{"formula": "the first intermediate in the aqueous cleavage of the Si-N bond of Si(SiH3)2(NH2)-NHSiH3 (a cluster model of silicon-rich nitride) by OH⁻", "case": "3 further explicit waters, etchant at 1 mol/L, associative path; at this point: adduct", "xc": "B3LYP-D4/C-PCM", "Si(central)–N(leaving) bond length [Å]": 1.779, "silicon–oxygen distance in the new bond [Å]": 1.819, "angle θ between the newly formed bond and the bond to the leaving group (LG) [degrees]": 86}
{"formula": "an intermediate of the gas-phase ligand exchange Ta(N(CH3)2)5 + SiH2Cl2 → TaH(N(CH3)2)4 + SiHCl2N(CH3)2", "case": "singlet, with both the old and the new bonds", "xc": "ωB97X-D3(BJ)", "r_Si–N (bond formed during the reaction) [Å]": 1.81, "Si-N MBO (bond formed on reaction)": 0.88}
{"formula": "TS4 for the aqueous cleavage of the Si-N bond in the Si(NH2)2(OH)-N(SiH3)2 cluster model of silicon nitride by H2PO4⁻", "case": "3 further explicit waters, etchant at 1 mol/L, associative path; at this point: Si-N breaks", "xc": "B3LYP-D4/C-PCM", "Si(central)–N(leaving) bond length [Å]": 2.434, "imaginary frequency (absolute value) [cm-1]": 135}
{"formula": "the transition state of the gas-phase ligand exchange Sb(N(CH3)2)3 + SiH2Cl2 → Sb(N(CH3)2)2Cl + SiH2ClN(CH3)2", "case": "singlet path", "xc": "ωB97X-D3(BJ)", "bond-forming Si···N distance [Å]": 1.92, "Mayer bond order of the forming Si-N bond": 0.75}
{"formula": "second transition state in the aqueous cleavage of the Si-N bond of Si(NH2)2(OH)-N(SiH3)2 (a cluster model of silicon nitride) by two HF", "case": "3 further explicit waters, etchant at 1 mol/L, its parts already together, associative path; at this point: 2 H transfers", "xc": "B3LYP-D4/C-PCM", "Si(central)–N(leaving) bond length [Å]": 1.743, "imaginary frequency (absolute value) [cm-1]": 893}
{"formula": "second intermediate in the aqueous cleavage of the Si-N bond of Si(NH2)F2-N(SiH3)2 (a cluster model of silicon nitride) by OH⁻ with N(CH3)4⁺", "case": "3 further explicit waters, etchant at 1 mol/L, its parts already together, associative path; at this point: adduct", "xc": "B3LYP-D4/C-PCM", "Si(central)–N(leaving) bond length [Å]": 1.845}
{"formula": "the seventh intermediate in the aqueous cleavage of the Si-N bond of SiF2-NH in the ring SiF2NH(SiH2NH)3 (a cluster model of silicon nitride) by water (helped by H3PO4)", "case": "3 further explicit waters, etchant at 1 mol/L, associative path; at this point: adduct", "xc": "B3LYP-D4/C-PCM", "Si(central)–N(leaving) bond length [Å]": 1.836, "silicon–oxygen distance in the new bond [Å]": 1.644, "angle θ between the newly formed bond and the bond to the leaving group (LG) [degrees]": 122}
{"formula": "first transition state in the aqueous cleavage of the Si-N bond of SiCl(OH)2-NHSiH3 (a cluster model of nitride with leftover Cl) by H3PO4 with H3O⁺", "case": "3 further explicit waters, etchant at 1 mol/L, its parts already together, associative path; at this point: Si-O forms", "xc": "B3LYP-D4/C-PCM", "Si(central)–N(leaving) bond length [Å]": 1.834, "imaginary frequency (absolute value) [cm-1]": 118, "d(Si–O) of the forming bond [Å]": 2.339, "angle θ between the incipient bond and the bond to the leaving group (LG) [degrees]": 74}
{"formula": "sixth transition state in the aqueous cleavage of the Si-N bond of Si(OSiH3)2(NH2)-NHSiH3 (a cluster model of silicon oxynitride) by F⁻ with NH4⁺", "case": "3 further explicit waters, etchant at 1 mol/L, its parts already together, associative path; at this point: Si-N breaks", "xc": "B3LYP-D4/C-PCM", "Si(central)–N(leaving) bond length [Å]": 2.851, "imaginary frequency (absolute value) [cm-1]": 56}
{"formula": "the third intermediate in the aqueous cleavage of the Si-N bond of SiF3-NHSiH3 (a cluster model of silicon nitride) by HF2⁻", "case": "4 further explicit waters, etchant at 1 mol/L, associative path; at this point: adduct", "xc": "B3LYP-D4/C-PCM", "Si(central)–N(leaving) bond length [Å]": 1.966, "silicon–oxygen distance in the new bond [Å]": 1.818, "angle θ between the newly formed bond and the bond to the leaving group (LG) [degrees]": 89}
{"formula": "third transition state in the aqueous cleavage of the Si-N bond of Si(NHSiH3)2(NH2)-NHSiH3 (a cluster model of silicon nitride) by HF with HCl", "case": "3 further explicit waters, etchant at 1 mol/L, its parts already together, associative path; at this point: Si-N breaks", "xc": "B3LYP-D4/C-PCM", "Si(central)–N(leaving) bond length [Å]": 2.828, "imaginary frequency (absolute value) [cm-1]": 41}
{"formula": "the third intermediate in the aqueous cleavage of the Si-N bond of SiF3-NHSi(NH2)3 (a cluster model of silicon nitride) by HF", "case": "3 further explicit waters, etchant at 1 mol/L, associative path; at this point: adduct", "xc": "B3LYP-D4/C-PCM", "Si(central)–N(leaving) bond length [Å]": 2.041, "silicon–oxygen distance in the new bond [Å]": 1.758, "angle θ between the newly formed bond and the bond to the leaving group (LG) [degrees]": 88}